HfTiB3 in Cmcm by r2SCAN → Drude plasma frequency 4.14 eV, root mean square (RMS) electron velocity on the Fermi surface 5.32 ×10⁵ m/s, resistivity–mean free path product (ρλ) 15.7 ×10⁻¹⁶ Ω m², ω_p,min 3.58 eV, highest plasma frequency ω_p in any direction 4.90 eV, resistivity scaling figure of merit ρλ for the best axis 10.7 ×10⁻¹⁶ Ω m²
AuCu2Hf3 in P4mm, No. 99 by r2SCAN → (ρλ)_max (worst transport axis) 24.7 ×10⁻¹⁶ Ω m², current spin polarisation P -20 %
NaKSi2O5 in P21/c, No. 14 by r2SCAN → unsigned quadrupole coupling constant (QCC) of Na 3.23 MHz, highest ν_NQR(Na) 1.81 MHz
BaAgAu2Si in P4/mmm by r2SCAN (remark: metallic, and in good metals electrons carry most of the heat) → bulk/shear modulus ratio 5.62, speed of sound (longitudinal) 2.99 km/s, shear wave velocity 1.14 km/s, Debye velocity 1.29 km/s, Θ_D 132 K, minimal lattice thermal conductivity (k_min) 0.35 W m⁻¹ K⁻¹
LiCd2Se2O7H in P21/c, No. 14 by r2SCAN shifted to the HSE06 gap → direct optical absorption onset E_onset at 1 μm⁻¹ 5.16 eV, calculated absorption onset relative to the band gap 0.04 eV, direct optical absorption onset E_onset at 10 μm⁻¹ 5.61 eV, 589 nm absorption coefficient due to k-conserving transitions 0.00 per μm, η_max of an ideal 0.5 μm thick solar cell (direct transitions only) 0.0 %
gallium orthoniobate (GaNbO4) in Pnc2, No. 30 by r2SCAN shifted to the HSE06 gap → RI (long-wavelength limit) 2.19, optical permittivity ε_opt 4.78, refractive index at a wavelength of 589 nm 2.24, double refraction at long wavelengths 0.156, Δn(589 nm) 0.175, Abbe number (ν_d) 28
Au2GdSi2 in I4/mmm, No. 139 by r2SCAN → maximum spin moment within an atomic sphere 7.09 μB
AlY2Si in Pmc21, No. 26 by r2SCAN → DOS(E_F) 0.39 per eV per atom
Sn3ZnNi4Y2 in P-4m2, No. 115 by r2SCAN → volume-normalised absorption cross-section of a small spherical particle in water over 400–700 nm 22 μm²/μm³, volume-normalised absorption cross-section of a small spherical particle in water over 700–1350 nm 7.3 μm²/μm³
Th5PSe4 in I4/mmm, No. 139 by r2SCAN+rVV10 → centroid of the occupied Se 4p PDOS (E_F = 0) -5.12 eV
ZrYbAs2 in R-3m, No. 166 by r2SCAN → formation energy per atom -1.5 eV per atom
MgSc2NbN4 in P2/m by r2SCAN → zz component of the Mg electric-field-gradient tensor in its principal axis system -0.09 ×10²¹ V/m², EFG asymmetry (Mg) 0.97, unsigned quadrupole coupling constant (QCC) of Mg 0.428 MHz, highest ν_NQR(Mg) 0.114 MHz, zz component of the Nb electric-field-gradient tensor in its principal axis system -5.34 ×10²¹ V/m², EFG asymmetry (Nb) 0.41
Ca2Sr2SbAsO in I4mm, No. 107 by r2SCAN+rVV10 → NN Ca–O separation 2.34 Å, NN Sr–O separation 2.59 Å, NN Ca–As separation 3.14 Å, NN Ca–Sb separation 3.27 Å
Au2MgSc in P4/mmm, No. 123 by r2SCAN (remark: metallic, and in good metals electrons carry most of the heat) → electronic thermal conductivity κ_e at 300 K estimated using the Wiedemann-Franz law 53 W m⁻¹ K⁻¹, bulk/shear modulus ratio 2.61, speed of sound (longitudinal) 3.74 km/s, shear wave velocity 1.88 km/s, Debye velocity 2.11 km/s, Θ_D 238 K, minimal lattice thermal conductivity (k_min) 0.60 W m⁻¹ K⁻¹
PtCoSi in F-43m, No. 216 by r2SCAN → Fermi-level DOS including spin-orbit effects 0.40 per eV per atom, E_coh (SOC) 5.29 eV per atom
half-Heusler BiPtDy by HSE06 (remark: 4f levels left out) → calculated bandgap 0.0 eV